First-principles data

Formula; Case; Functional; Remark; Log10 of the uptake rate on W(110) over that on Si3N4 (150 °C); Log10 of the uptake rate on W(110) over that on Si3N4 (250 °C); Log10 of the uptake rate on W(110) over that on Si3N4 (350 °C)
bare W(110) versus amorphous Si3N4 with 4.3 NH2 and 4.3 NH per nm²; "initial uptake of bis(diethylamino)silane after the inhibitor aniline (100 Pa; a full layer wherever it stays), precursor gas at 10 Pa"; transition-state theory on rev-vdW-DF2//r2SCAN+rVV10 (no better than guessing on published processes); "this method missed its lab check on sticking probabilities; first steps on ideal surfaces, not a film's selectivity; one patch of a glass that a learned potential made; the slab has a lower form; this approach missed its lab check on selectivity; uptake on W(110) may be too high"; 13.5; 12.4; 11.6